## clean Ge(001)-2×1, gain peak (mostly the Ge-H stretch of GeH bonded to three Ge) in the infrared difference spectrum (after less before, reacting groups only, field normal to the surface, 20 cm-1 line width) of the step SiH2Cl2(g) → SiHCl2* + H* (at the two atoms of one dimer (bare Ge and bare Ge)), 2.6 nm² cell
r²SCAN+rVV10 results
remark: the product may have lower forms
harmonic frequency: 2049 1/cm